{"compound": "orthorhombic TiSi2", "space_group": "Cmcm", "system": "interstitial Ir (Ir_i)", "method": "r2SCAN meta-GGA", "remark": "not checked against measurements", "E_sol(Ir) vs. bulk Ir [eV]": 0.57}
{"compound": "(0001) surface of β-Si3N4 with 6.0 NH2 nm⁻² and 6.0 NH nm⁻²", "system": "etch step (*N)2(*NH)SiF + HCl(g) → (*N)2SiClF···*NH2 (HCl adding across the Si-N back bond (to *NH)), 1.50 nm² cell", "method": "r2SCAN+rVV10", "remark": "a proton is already shared or passed in the adsorbed state", "ZPE correction to the adsorption energy before reaction [eV]": 0.15}
{"compound": "GeH4 + HBr → GeH3Br + H2 (gas-phase protonolysis)", "method": "transition-state theory with Eckart tunneling on PBE0-D3(BJ)//ωB97X-D3(BJ)", "remark": "the same calculation in ωB97M-V missed its lab check on rates", "log₁₀ of the rate coefficient in cm³ molecule⁻¹ s⁻¹ at 100 °C in the high-pressure limit": -32.3, "log₁₀ of the rate coefficient in cm³ molecule⁻¹ s⁻¹ at 200 °C in the high-pressure limit": -27.9, "log₁₀ of the rate coefficient in cm³ molecule⁻¹ s⁻¹ at 300 °C in the high-pressure limit": -25.0, "log₁₀ of the rate coefficient in cm³ molecule⁻¹ s⁻¹ at 400 °C in the high-pressure limit": -22.9}
{"compound": "amorphous InGaZnO4 surface with 6.9 OH groups per nm²", "system": "band of the O-H stretch of OH bonded to Ga and In (one mode per cell) at the reacting site after the step O-H* + O-HfCl3* → (O)2HfCl2* + HCl (earlier: HfCl4 binds at O-H and loses Cl as HCl), 1.2 nm² cell", "method": "rev-vdW-DF2", "remark": "not checked against measurements; one small patch, and a learned potential made the glass; the product may have lower forms", "IIR per cell (E ⊥ surface) [km/mol]": 23}
{"compound": "elementary step SiCl4* → SiCl3* + Cl* on the Cl-precovered (8.7 per nm²) Si-terminated NiSi2(111) surface", "system": "1.15 nm² cell", "method": "rev-vdW-DF2", "remark": "this method missed its lab check on clean surfaces' barriers; the barrier may be too high, as the path starts above the reactants' lowest state; the surface itself rearranges; the layer rearranges into a higher form than its reference, and a lower one may exist; the barrier may be too low, as DFT didn't follow the whole path", "ETS − E(gas-phase reactant) [eV]": 2.63}
{"compound": "Si(100)(2×1) with 0.5 ML OH and 0.5 ML H paired on each dimer, with OH confined to one side of the row", "system": "C atom (in COS; bonded to O and S, and to Si of the surface) of reacted COS (inserted into a surface Si-Si bond), coverage 0.85 per nm²", "method": "r2SCAN ΔSCF on r2SCAN+rVV10 geometries", "remark": "not checked against measurements; the surface is metastable, as it has a lower form; other products may be lower; less sure, as electrons probably drifted into a level that the hole pulls down", "C 1s binding energy shift relative to C bonded to O and S in gas-phase COS [eV]": -4.87, "ΔEFS(C 1s) relative to C bonded to O and S in gas-phase COS [eV]": -3.79}
{"compound": "ordered Hf0.5Zr0.5O2", "space_group": "Pc", "system": "complex formed by a Si dopant on a Hf site and a N dopant on an O site (SiHf–NO), polar orthorhombic phase, Hf and Zr in alternate (001) planes, charge +2, spin 1/2, on the O site with 2 Hf and 2 Zr at a mean 2.19 Å, about C1 symmetry, nucleus: Zr with 6 O at 2.00 to 2.17 Å and 1 N at 2.39 Å, 2.39 Å from the atom with the most spin", "method": "HSE06 hybrid DFT", "remark": "the isotropic part lacks core polarization", "anisotropic component (A∥ − A_iso)/2 of the ⁹¹Zr hyperfine tensor [MHz]": 0.31}
{"compound": "a-InGaO (In:Ga = 1:5)", "system": "O atom (bonded to 3 In and 1 Ga; 3.07 Å from the defect) at an O vacancy holding two H (charge 0; as two H on metals; the missing O was bonded to 3 Ga; nearest metals Ga at 2.0 Å, Ga at 2.1 Å, Ga at 2.5 Å, Ga at 3.4 Å and In at 3.5 Å)", "method": "LAK on r2SCAN geometries", "remark": "such values missed their lab check; a learned potential made the glass", "C_Q (e²qQ/h) of ¹⁷O [MHz]": -2.66}
{"compound": "beta-Ga2O3", "space_group": "C2/m", "system": "Mo dopant on a Ga site (MoGa), charge +1, spin 1, on the Ga site with 6 O at a mean 2.00 Å, about C1 symmetry, nucleus: Ga with 6 O at 1.92 to 2.12 Å, 3.12 Å from the atom with the most spin", "method": "r2SCAN on HSE06 geometries", "remark": "the isotropic part lacks core polarization; in a test radical the isotropic part was over 25% off the all-electron value", "Fermi contact term for ⁶⁹Ga [MHz]": 81.8, "Ga-69 dipolar hyperfine constant A_dip (A∥ = A_iso + 2A_dip) [MHz]": 1.37}
{"compound": "wurtzite ZnO", "space_group": "P6_3mc", "system": "complex formed by a missing Zn atom and a S dopant on an O site (VZn–SO), charge -2, Cs symmetry, local vibrational mode: the 3rd highest of 4 found about its light atoms, mainly a stretch of Zn-S, in a phonon gap", "method": "r2SCAN meta-GGA", "squared amplitude of the normalised mass-weighted eigenvector on a nearby Zn atom (4th largest value among 4 such atoms)": 0.02, "angle between the c axis and the displacement of the defect S atom [degrees]": 30}
{"compound": "wurtzite GaN", "system": "complex formed by a Sc dopant on a Ga site and an As dopant on a N site (ScGa–AsN), charge +2, spin 1, about Cs symmetry, nucleus: As with 3 Ga at 2.39 to 2.41 Å and 1 Sc at 2.52 Å, part of the defect and with the most spin", "method": "DD-PBE0 on HSE06 geometries", "arsenic-75 quadrupolar coupling constant CQ [MHz]": -264, "Voronoi spin population of the atom [electrons]": 0.777}
{"compound": "bare Mo(110)", "system": "ordered monolayer of the carboxylic acid C8H8O2 (R-COOH → RCOO* + ½ H2, R = benzyl), 4.09 molecules per nm², 2 per cell", "method": "rev-vdW-DF2", "remark": "this kind of calculation missed its lab check; a carboxylate has bent over, and binds through its carbon too", "monolayer height, measured from the uncoated surface's highest atom to the molecules' highest atom with H omitted [Å]": 7.0}
{"compound": "La2Si2O7 (amorphous)", "system": "reaction Si-O + H2S → Si-SH + H-O of one molecule with one Si-O bond, at one 1.61 Å bond picked for a low transition state, with the attacked Si bonded to 4 O, and the leaving O to 1 Si and 2 La at angles of 99° and 109° to the bond", "method": "r2SCAN+rVV10", "remark": "barely checked against measurements; a learned potential made the glass; other bonds change too; probably about 0.2 eV too low, to judge by coupled cluster on molecules; the search is unsure in glasses with a metal; the attacked bond doesn't fully break", "E(TS) − E(free molecule) − E(empty glass) [eV]": 1.55}
{"compound": "originally bare (1-102) face of alpha-Al2O3 after uptake of 12.3 HF molecules per square nanometer", "system": "1.22 nm² cell", "method": "r2SCAN+rVV10", "remark": "a rebuilt layer, which a real surface needn't reach; from a provisional projection", "ICOHP(F-Al), mean for added F bonded to 1 Al [eV]": -6.90, "ICOBI bond index of the F–Al bonds, averaged over added F with Al coordination number 1": 0.52}
{"compound": "hydroxylated monoclinic ZrO2(-111), with 4.5 bridging OH per nm²", "system": "I atom (bonded to Hf; one of 2 alike) of intact adsorbed HfI4, coverage 0.75 per nm²", "method": "HSE06 ΔSCF on r2SCAN+rVV10 geometries", "remark": "not checked against measurements; a bond of the surface opens", "I 3d5/2 binding energy minus that of I bonded to Hf in gaseous HfI4 [eV]": -2.97}
{"compound": "amorphous In-Ga-Zn oxide (In:Ga:Zn = 1:3:6)", "system": "Zn atom (bonded to 4 O; 3.74 Å from the defect) at an O vacancy holding one H (charge -1; as H on metal; the missing O was bonded to 1 Ga and 2 Zn; nearest metals Ga at 1.8 Å, Zn at 1.9 Å, Zn at 2.5 Å, Ga at 2.9 Å and Zn at 3.4 Å)", "method": "HSE06 on r2SCAN geometries", "remark": "such values missed their lab check; a learned potential made the glass; it may ionize in a larger cell; metals trap two of the electrons, and in HSE06 such forms are almost never as stable as charge +1", "⁶⁷Zn quadrupolar coupling constant C_Q [MHz]": -26.8}
{"compound": "cubic Al", "space_group": "Fm-3m", "system": "Sn randomly substituted for Al, 12.0 per 100 lattice sites", "method": "LDA on PBEsol geometries", "electronic density of states at the Fermi energy, N(EF) [states/(eV atom)]": 0.43}
{"compound": "bare InP(110)", "method": "HSE06+D3(BJ)//r2SCAN+rVV10", "remark": "a thin slab's edges, which may be those of its other face", "valence band maximum relative to the vacuum level [eV]": -5.60, "conduction band minimum relative to the vacuum level [eV]": -3.91}
{"compound": "S on O's site near the interface of amorphous HfO2 on monolayer MoS2", "system": "0.9 Å into the amorphous HfO2 from interface 2, at a site bonded to 3 Hf", "method": "r2SCAN+rVV10", "remark": "one site in one model; a metastable level in HSE06; includes a wider rearrangement of the stack; the same calculation in HSE06 missed its lab check", "ε(+1/0) − E_VBM (monolayer MoS2) [eV]": 0.74}
{"compound": "Fe-doped layered hexagonal GaN (8.33% of cation sites, layers held flat)", "system": "stress-free, one quasi-random Ga44Fe4N48 cell", "method": "DFT-LDA", "remark": "not checked against measurements", "a-axis lattice parameter [Å]": 3.285, "c-axis length [Å]": 4.651}
{"compound": "SiH3SiHSiH3(ads) on Si-terminated t-MoSi2(112) (Cl precoverage = 8.1 nm⁻²)", "system": "1.24 nm² cell", "method": "rev-vdW-DF2", "remark": "this method missed its lab check on clean surfaces; the surface itself rearranges; the layer rearranges into a higher form than its reference, and a lower one may exist; the layer has a lower arrangement that the search missed; may include a further rebuilding of the surface", "formation energy relative to SiH4(g) and H2(g) [eV]": -0.32, "change in adsorption energy relative to the clean surface (positive = weaker binding) [eV]": 0.76}
{"compound": "α-quartz GeO2", "system": "migration of the Ga interstitial, path: the lowest for long-range travel along one line, charge +3", "method": "r2SCAN meta-GGA", "remark": "not checked against measurements", "diffusion barrier [eV]": 0.38}
{"compound": "aqueous Ta-O scission with OH⁻ as the etching species (TaO(OH)2-OTaO(OH)2 cluster for Ta2O5)", "system": "6 further explicit waters, etchant at 1 mol/L, hydrolysis", "method": "ωB97M-V/SMD//B3LYP-D4", "remark": "this method missed its lab check; the change with temperature is unreliable; the metal has fewer neighbors than in many solids, so may react far more easily than its film; the metal may hold too few waters; ωB97M-V's barriers on metals are below measured ones; forms with a further bridge, which can be much lower, were left out", "ΔG‡(80 °C, largest rise from reactants or any earlier minimum) [kJ mol⁻¹]": 59.3, "log₁₀(k_TST/s⁻¹) per bond (80 °C, [etchant] = 1 M)": 4.1}
{"compound": "HfO2", "space_group": "Pca21", "system": "N on O's site next to Ta on Hf's site, charge +1, spin 1/2, on the O site with 3 Hf at a mean 2.10 Å, about C1 symmetry, nucleus: O with 1 Ta at 2.07 Å and 2 Hf at 2.08 to 2.18 Å, 2.63 Å from the atom with the most spin", "method": "DD-PBE0 on HSE06 geometries", "remark": "the electron may be partly the host's own", "¹⁷O Fermi contact term [MHz]": -7.12, "anisotropic part b of the ¹⁷O hyperfine interaction (A∥ = a_iso + 2b) [MHz]": -6.40, "nuclear quadrupole coupling constant of ¹⁷O [MHz]": 1.99, "Voronoi spin population of the atom [electrons]": 0.035}
{"compound": "cubic RuSi", "space_group": "Pm-3m", "system": "under a constant hydrostatic pressure of 4 GPa, in shear on (110) along [001], other stresses relaxed, stress and strain counted from the hydrostatic state", "method": "r2SCAN meta-GGA", "remark": "past the first instability in r2SCAN", "relative volume change at 14% shear strain [%]": 1.6, "relative volume change at 17.5% shear strain [%]": 2.3, "relative volume change at 21% shear strain [%]": 3.2, "relative volume change at 24.5% shear strain [%]": 4.2, "relative volume change at 28% shear strain [%]": 5.1, "relative volume change at 31.5% shear strain [%]": 6.2}
{"compound": "aqueous Si-O scission with HF2⁻ as the etching species (Si(OH)3-OSiH3 cluster for SiO2)", "system": "6 further explicit waters, etchant at 1 mol/L, associative path", "method": "B3LYP-D4/C-PCM", "remark": "this method missed its lab check", "Gibbs free energy rise ΔG (25 °C, between the two barrier-defining points of ωB97M-V) [kJ mol⁻¹]": 52.0}
{"compound": "aqueous-phase hydrolysis of the Si-O linkage by H3O⁺ in the SiF3-OSi(OH)3 cluster representing SiO2", "system": "6 further explicit waters, etchant at 1 mol/L, associative path", "method": "r2SCAN-D4/SMD//B3LYP-D4", "remark": "this method missed its lab check; probably too high, as the hydronium must stay beside the bond", "ΔG‡(25 °C, largest rise from reactants or any earlier minimum) [kJ mol⁻¹]": 37.5, "log₁₀(k_TST/s⁻¹) per bond (25 °C, [etchant] = 1 M)": 6.2}
{"compound": "gas-phase dissociation CoCp(PF3) → CoCp + PF3", "method": "PBE0-D3(BJ)//ωB97X-D3(BJ)", "remark": "not checked against measurements", "bond dissociation energy D_0 [eV]": 1.90}
{"compound": "perovskite BaZrO3 with 1 Ba replaced by Cd in a supercell of 8 formula units", "system": "stress-free, space group Pm, pseudocubic axes a ≤ b ≤ c", "method": "DFT-LDA", "remark": "the same calculation in r2SCAN+rVV10 missed its lab check; the cell is polar, so this may be a frozen ferroelectric's response", "ω_soft (E ∥ a) [cm^-1]": 189, "ω_soft (E ∥ b) [cm^-1]": 133, "soft-mode frequency ωs in the c direction [cm^-1]": 211, "a-axis soft-mode contribution normalized to the a-axis ionic dielectric constant": 0.12, "proportion of the ionic dielectric response along b arising from the soft phonon": 0.12, "soft-mode share of the c-axis lattice permittivity": 0.30}
{"compound": "Ir(111) with no preadsorbed species", "system": "band of the rock of CH2 bonded to two C (mixed with the rock of CH3 bonded to C; the higher in wavenumber of 2 such; one mode per cell) at the reacting site after the step Ru(EtCp)2 → C14H17Ru* + H* (Ru(EtCp)2 dissociates at a C-H bond of an ethyl's CH3), 1.0 nm² cell", "method": "DFT (PBEsol)", "remark": "not checked against measurements; the product may have lower forms", "IIR per cell (E ⊥ surface) [km/mol]": 0.0}
{"compound": "the reaction Si3H8* → SiH3SiH2* + SiH3* on Si-terminated Mo3Si(110) precovered with 8.9 Cl per nm²", "system": "1.35 nm² cell", "method": "rev-vdW-DF2", "remark": "this method missed its lab check on clean surfaces' barriers; the layer rearranges into a higher form than its reference, and a lower one may exist; DFT didn't follow the whole path; it binds differently on the clean surface", "TS energy shift, covered minus clean surface, gas-referenced [eV]": 3.51}
{"compound": "the aqueous cleavage of the Si-Ge bond of SiH2(GeH3)-GeH3 (a cluster model of SiGe) by OH⁻", "system": "no further explicit waters, etchant at 1 mol/L, associative path", "method": "B3LYP-D4/C-PCM", "remark": "this method missed its lab check; with so few waters the barrier may be far off; ωB97M-V's barriers for Ge and SiGe are far above those from measured etch rates", "Gibbs free energy rise ΔG (25 °C, between the two barrier-defining points of ωB97M-V) [kJ mol⁻¹]": 31.4}